Simulation summary

A Zn atom (with a share of the trapped electrons; neighbours O at 1.97, 2.19 and 2.20 Å; nearest metal Zn at 2.45 Å; 2.84 Å from the defect) at interstitial H (charge -1; as a hydroxyl; nearest metals Zn at 2.5 Å, Zn at 2.6 Å, Zn at 2.7 Å, Zn at 2.7 Å and Zn at 2.8 Å) in amorphous ternary oxide containing indium and zinc in a mole ratio of 1 to 3 was studied in DFT-r2SCAN (remark: not checked against measurements; a learned potential made the glass; it may ionize in a larger cell; metals trap two of the electrons, and in HSE06 such forms are almost never as stable as charge +1; includes a lasting rearrangement of the glass; without the cell's charged background, about 0.2 eV higher per unit of positive charge; with the core hole its sign may differ), where its Zn 1s binding energy shift in the initial-state approximation, relative to the Zn mean in the pristine film equals 1.15 eV and its initial-state Zn 1s core-level binding energy shift relative to the same atom in the defect-free structure equals 0.23 eV.
Within DFT-r2SCAN, a Zn atom (bonded to 4 O; 3.33 Å from the defect) at interstitial H (charge -1; as H on metal; nearest metals Zn at 1.7 Å, Zn at 1.7 Å, Zn at 2.1 Å, Zn at 2.6 Å and In at 3.1 Å) in amorphous ternary oxide containing indium and zinc in a mole ratio of 1 to 5 (remark: not checked against measurements; a learned potential made the glass; usually not the lowest form at this charge; without the cell's charged background, about 0.2 eV higher per unit of positive charge; with the core hole its sign may differ) is found to have a Zn 1s binding energy shift in the initial-state approximation, relative to the Zn mean in the pristine film of -0.40 eV and an initial-state Zn 1s core-level binding energy shift relative to the same atom in the defect-free structure of 0.07 eV.
Within DFT-r2SCAN, a Zn atom (bonded to 4 O; 2.39 Å from the defect) at interstitial H (charge +1; as a hydroxyl; nearest metals Zn at 2.3 Å, Zn at 2.4 Å, Ga at 2.4 Å, Ga at 2.5 Å and In at 3.0 Å) in a-In–Ga–Zn–O with cation ratio In:Ga:Zn = 2:3:1 (remark: not checked against measurements; a learned potential made the glass; without the cell's charged background, about 0.2 eV higher per unit of positive charge; with the core hole its sign may differ) is found to have a Zn 1s binding energy shift in the initial-state approximation, relative to the Zn mean in the pristine film of 0.36 eV and an initial-state Zn 1s core-level binding energy shift relative to the same atom in the defect-free structure of 0.19 eV.
Within DFT-r2SCAN, a Zn atom (neighbours O at 2.00, 2.05, 2.06 and 2.09 Å; H at 1.70 Å; nearest metal Ga at 3.07 Å; 1.7 Å from the defect) at interstitial H (charge -1; as H on metal; nearest metals Zn at 1.7 Å, Zn at 1.8 Å, Ga at 3.1 Å, Zn at 3.1 Å and Ga at 3.2 Å) in a-In–Ga–Zn–O with cation ratio In:Ga:Zn = 3:2:1 (remark: not checked against measurements; a learned potential made the glass; usually not the lowest form at this charge; without the cell's charged background, about 0.2 eV higher per unit of positive charge; with the core hole its sign may differ) is found to have a Zn 1s binding energy shift in the initial-state approximation, relative to the Zn mean in the pristine film of -0.02 eV and an initial-state Zn 1s core-level binding energy shift relative to the same atom in the defect-free structure of -0.10 eV.
Within DFT-r2SCAN, a Zn atom (bonded to 4 O and 1 H; to 4 O without the defect; 1.85 Å from the defect) at an O vacancy with one H 2.8 Å away (charge -1; as H on metal; the missing O was bonded to 3 Ga; the metals nearest to the vacant site are Ga at 1.5 Å, Ga at 1.6 Å, Ga at 2.5 Å, Zn at 3.3 Å and Zn at 3.7 Å) in amorphous ternary oxide containing gallium and zinc in a mole ratio of 1 to 2 (remark: not checked against measurements; a learned potential made the glass; metals trap two of the electrons, and in HSE06 such forms are almost never as stable as charge +1; without the cell's charged background, about 0.2 eV higher per unit of positive charge; with the core hole its sign may differ) is found to have a Zn 1s binding energy shift in the initial-state approximation, relative to the Zn mean in the pristine film of -0.19 eV and an initial-state Zn 1s core-level binding energy shift relative to the same atom in the defect-free structure of -0.45 eV.
Within DFT-r2SCAN, a Zn atom (bonded to 4 O; 3.51 Å from the defect) at an O vacancy (charge +2; the missing O was bonded to 1 Ga and 2 Zn; nearest metals Zn at 1.8 Å, Zn at 1.8 Å, Ga at 2.9 Å, Zn at 3.1 Å and Zn at 3.5 Å) in amorphous Ga-Zn oxide (Ga:Zn = 1:5) (remark: not checked against measurements; a learned potential made the glass; without the cell's charged background, about 0.2 eV higher per unit of positive charge; with the core hole its sign may differ) is found to have a Zn 1s binding energy shift in the initial-state approximation, relative to the Zn mean in the pristine film of -0.40 eV and an initial-state Zn 1s core-level binding energy shift relative to the same atom in the defect-free structure of 0.01 eV.
A Zn atom (bonded to 4 O; 3.24 Å from the defect) at an O vacancy holding two H (charge 0; as two H on metals; the missing O was bonded to 2 In and 2 Zn; nearest metals Zn at 2.1 Å, In at 2.3 Å, In at 2.5 Å, In at 3.0 Å and Zn at 3.3 Å) in amorphous ternary oxide containing indium and zinc in a mole ratio of 2 to 1 was studied in DFT-r2SCAN (remark: not checked against measurements; a learned potential made the glass; includes a lasting rearrangement of the glass; with the core hole its sign may differ), where its Zn 1s binding energy shift in the initial-state approximation, relative to the Zn mean in the pristine film equals -0.01 eV and its initial-state Zn 1s core-level binding energy shift relative to the same atom in the defect-free structure equals 0.17 eV.